Si(100)-(2×1), with one OH and one H on each dimer, and every OH on the same side of the row, surface Si atom (bonded to O and 2 Si, and to O of the adsorbate; 1.4 Å below the adsorbate-free surface's top heavy atom) beside reacted SOCl2 (split into Cl2S (with no bond to the surface) and O (on Si)), coverage 0.85 per nm² | r²SCAN on r²SCAN+rVV10 geometries (remark: the surface is metastable, as it has a lower form; other products may be lower) | ground-state partial charge on Si from Bader analysis: 1.71 e | atoms-in-molecules (AIM) charge on Si with the core vacancy present and its charge counted: 0.92 e
ZrB2 (P6/mmm, No. 191), Si diffusion by exchange with a vacancy, Zr-site substitutional–vacancy pair, vacancy also on the Zr site | DFT (r2SCAN) | Bader charge on Si at the saddle point: 0.44 e | magnetic moment of Si at the transition state: 0 μ_B | relaxation volume ΔV_rel at the transition state: -0.5 Å^3 | closest Si-B contact in the saddle-point configuration: 2.22 Å | closest Si-Zr contact in the saddle-point configuration: 2.60 Å
dehydrated amorphous SiO2 with strained, exposed Si sites and 1.4 free OH/nm², surface Si atom (bonded to 4 O, and to N of the adsorbate; 1.5 Å below the adsorbate-free surface's top heavy atom) beside intact adsorbed SiH2(NEt2)2, coverage = 0.69/nm2 | r²SCAN on r²SCAN+rVV10 geometries (remark: one small patch, and a learned potential made the glass; the surface is metastable, as it has a lower form; at best metastable, as a reacted form is lower) | ground-state partial charge on Si from Bader analysis: 3.20 e | atoms-in-molecules (AIM) charge on Si with the core vacancy present and its charge counted: 3.21 e
pristine palladium (111) substrate, Si atom (bonded to N and 3 C) of intact adsorbed SiMe3(NMe2), coverage = 0.95/nm2 | r²SCAN on r²SCAN+rVV10 geometries | ground-state partial charge on Si from Bader analysis: 2.84 e | atoms-in-molecules (AIM) charge on Si with the core vacancy present and its charge counted: 2.06 e | Bader electrons gained by the adsorbate upon core-hole creation (overestimates the charge transfer): 0.41
Si0.5Ge0.5(100) with OH and H coadsorbed at the Si and Ge sites, respectively, of every dimer, on alternate sides of the row, surface Si atom (bonded to H, Si and 2 Ge; 1.6 Å below the adsorbate-free surface's top heavy atom) beside reacted SiHCl3 (split into Cl3HOSi (with OH from the slab, with no bond to the surface) and H (on Si)), coverage = 0.82/nm2 | r²SCAN on r²SCAN+rVV10 geometries (remark: one random arrangement of the alloy; other products may be lower) | ground-state partial charge on Si from Bader analysis: 0.86 e | atoms-in-molecules (AIM) charge on Si with the core vacancy present and its charge counted: -0.29 e
fluorinated wurtzite ZnO(10-10), with 11.9 F per nm², Si atom (bonded to 3 C and Cl) of intact adsorbed SiMe3Cl, coverage 0.75 per nm² | r²SCAN on r²SCAN+rVV10 geometries (remark: the surface is metastable, as it has a lower form; at best metastable, as a reacted form is lower; a bond of the surface opens) | ground-state partial charge on Si from Bader analysis: 2.78 e | atoms-in-molecules (AIM) charge on Si with the core vacancy present and its charge counted: 1.83 e | Bader electrons gained by the adsorbate upon core-hole creation (overestimates the charge transfer): 0.09
HfC (Fm-3m, No. 225), substitutional Si on the Hf site | DFT (r2SCAN) | QTAIM atomic charge q(Si): 2.36 e | μ(Si): 0 μ_B | relaxation volume: -4.3 Å^3 | nearest Si–C separation: 2.00 Å
β-Si3N4(0001) termination carrying 6.0 OH + 6.0 NH per nm², Si atom (bonded to 3 Cl and Si, and to O of the surface) of intact adsorbed Si2Cl6, coverage = 0.67/nm2 | r²SCAN on r²SCAN+rVV10 geometries (remark: the surface is metastable, as it has a lower form; partly dissociated, with a bond stretched by over 18%; a bond of the surface opens) | ground-state partial charge on Si from Bader analysis: 2.23 e | atoms-in-molecules (AIM) charge on Si with the core vacancy present and its charge counted: 1.55 e | Bader electrons gained by the adsorbate upon core-hole creation (overestimates the charge transfer): 0.23
pristine tantalum (110) substrate, Si atom (in C6H14NSi; bonded to N, and to 4 Ta of the surface) of reacted SiH3(NiPr2) (split into C6H14NSi (on Ta) and 3 × H (on Ta)), coverage = 0.81/nm2 | r²SCAN on r²SCAN+rVV10 geometries (remark: other products may be lower) | ground-state partial charge on Si from Bader analysis: 0.20 e | atoms-in-molecules (AIM) charge on Si with the core vacancy present and its charge counted: -0.22 e | Bader electrons gained by the adsorbate upon core-hole creation (overestimates the charge transfer): 1.28
SiC (P63mc, No. 186), 6H in Ramsdell notation | DFT (r2SCAN) | Bader charge of Si on the site beside 4 C: 2.76 e | Bader charge of C on the site beside 4 Si: -2.76 e
CoSi2(111) (bare, Si-Co-Si termination), surface Si atom (bonded to 3 Co and 3 Si, and to F of the adsorbate; 0.1 Å below the adsorbate-free surface's top heavy atom) beside intact adsorbed MoF6, coverage = 0.91/nm2 | r²SCAN on r²SCAN+rVV10 geometries (remark: partly dissociated, with a bond stretched by over 18%; at best metastable, as a reacted form is lower) | ground-state partial charge on Si from Bader analysis: 0.96 e | atoms-in-molecules (AIM) charge on Si with the core vacancy present and its charge counted: 0.19 e
pristine (0001) facet of hexagonal-phase La2O3, Si atom (in SiH3; bonded to 3 H, and to O of the surface) of reacted Si2H6 (split into SiH3 (on O) and SiH3 (on La)), coverage = 0.83/nm2 | r²SCAN on r²SCAN+rVV10 geometries (remark: other products may be lower) | ground-state partial charge on Si from Bader analysis: 2.77 e